Calculations on Ba2PtGe (#38) with r²SCAN yield a states at the Fermi level of 0.42 per eV per atom. With r²SCAN, we obtain for YAu2ZnAl2 (P-3m1) a states at the Fermi level of 0.43 per eV per atom. Calculations on GdNi4Si (Cmmm) with r²SCAN yield a states at the Fermi level of 0.60 per eV per atom. With r²SCAN, we obtain for Zr5As3S (#193) a states at the Fermi level of 0.49 per eV per atom. Calculations on Ni3Rh (#12) with r²SCAN yield a states at the Fermi level of 1.02 per eV per atom. With r²SCAN, we obtain for Ca2RhGa12 (#123) a states at the Fermi level of 0.29 per eV per atom. With r²SCAN, we obtain for Mg6Pd2Cu (#164) a states at the Fermi level of 0.34 per eV per atom. With r2SCAN+rVV10, we obtain for NiSBr (#59) a states at the Fermi level of 0.50 per eV per atom. With r²SCAN, we obtain for YHfIn6 (#123) a states at the Fermi level of 0.31 per eV per atom. Calculations on La6AsO12 (#148) with r²SCAN yield a states at the Fermi level of 0.48 per eV per atom. Calculations on TmB2C2 (#127) with r²SCAN yield a states at the Fermi level of 0.16 per eV per atom. Calculations on La2RhAgGa (#11) with r²SCAN yield a states at the Fermi level of 0.76 per eV per atom. Calculations on ScAmSe3 (#63) with r²SCAN yield a states at the Fermi level of 0.56 per eV per atom. With r²SCAN, we obtain for Y3In3Al (C2/m) a states at the Fermi level of 0.53 per eV per atom. With r²SCAN, we obtain for ZrPd7Ga2 (#139) a states at the Fermi level of 0.35 per eV per atom. With r²SCAN, we obtain for MgHfRuIr (#216) a states at the Fermi level of 0.57 per eV per atom. Calculations on MgZrPtAu (#216) with r²SCAN yield a states at the Fermi level of 0.52 per eV per atom. Calculations on BaNbV2O8 (C2/m) with r2SCAN+U yield a states at the Fermi level of 0.15 per eV per atom. With r²SCAN, we obtain for W3Rh2Ir3 (#71) a states at the Fermi level of 0.55 per eV per atom. With r²SCAN, we obtain for V2Pt (#69) a states at the Fermi level of 1.03 per eV per atom. With r²SCAN, we obtain for Sr2Pd6AsTe (Pmmn) a states at the Fermi level of 0.34 per eV per atom. With r²SCAN, we obtain for Ni5Ir3 (Cmmm) a states at the Fermi level of 1.30 per eV per atom. With r²SCAN, we obtain for YCo6Zn6 (Immm) a states at the Fermi level of 0.30 per eV per atom. With r²SCAN, we obtain for YMgCu2 (#38) a states at the Fermi level of 0.65 per eV per atom.